First-principles data

We ran r²SCAN on Au$_{2}$AgSb in #26 and found that its bandwidth of hyperbolic dispersion is 0.00 eV and its mean interband ε″ (800–2500 nm) is 55.
When Mg6Ag5Au in Cmmm is calculated with r²SCAN, the bandwidth of hyperbolic dispersion is 0.00 eV and the mean interband ε″ (800–2500 nm) is 17.
We ran r²SCAN+rVV10 on RbBaAg2Te4 in I4mm and found that its bandwidth of hyperbolic dispersion is 1.71 eV and its mean interband ε″ (800–2500 nm) is 2.4.
When Ba$_{2}$Pd$_{4}$Zn$_{3}$In in #115 is calculated with r²SCAN, the bandwidth of hyperbolic dispersion is 0.00 eV and the mean interband ε″ (800–2500 nm) is 39.
When Ba2TaNb4O9 in P4/mmm is calculated with r²SCAN, the bandwidth of hyperbolic dispersion is 0.51 eV and the mean interband ε″ (800–2500 nm) is 7.5.
We ran r²SCAN on Sc$_{3}$CSbN in #164 and found that its bandwidth of hyperbolic dispersion is 0.09 eV and its mean interband ε″ (800–2500 nm) is 27.
We ran r²SCAN on TiV$_{2}$Rh$_{9}$ in #123 and found that its bandwidth of hyperbolic dispersion is 0.00 eV and its mean interband ε″ (800–2500 nm) is 61.
We ran r²SCAN on LaPt2Al2 in P4/nmm and found that its bandwidth of hyperbolic dispersion is 0.00 eV and its mean interband ε″ (800–2500 nm) is 34.
We ran r²SCAN on Ca$_{2}$Cu$_{7}$Ga in #115 and found that its bandwidth of hyperbolic dispersion is 0.00 eV and its mean interband ε″ (800–2500 nm) is 44.
We ran r²SCAN on Ba2Zn3Ga4Ge in P-4m2 and found that its bandwidth of hyperbolic dispersion is 0.00 eV and its mean interband ε″ (800–2500 nm) is 36.
We ran r²SCAN on MgNi$_{5}$P$_{3}$ in #63 and found that its bandwidth of hyperbolic dispersion is 0.00 eV and its mean interband ε″ (800–2500 nm) is 37.
We ran r²SCAN on Ce2Ir2Pb in P4/mbm and found that its bandwidth of hyperbolic dispersion is 0.00 eV and its mean interband ε″ (800–2500 nm) is 42.
We ran r²SCAN on Ta$_{5}$Mo$_{4}$Au in #123 and found that its bandwidth of hyperbolic dispersion is 0.00 eV and its mean interband ε″ (800–2500 nm) is 51.
When Sr$_{2}$Au$_{2}$Al in #15 is calculated with r²SCAN, the bandwidth of hyperbolic dispersion is 0.00 eV and the mean interband ε″ (800–2500 nm) is 39.
When La$_{6}$PtSe$_{3}$S$_{2}$ in #12 is calculated with r²SCAN+rVV10, the bandwidth of hyperbolic dispersion is 0.00 eV and the mean interband ε″ (800–2500 nm) is 23.
When Ca$_{3}$Ni$_{7}$In$_{2}$ in #166 is calculated with r²SCAN, the bandwidth of hyperbolic dispersion is 0.00 eV and the mean interband ε″ (800–2500 nm) is 43.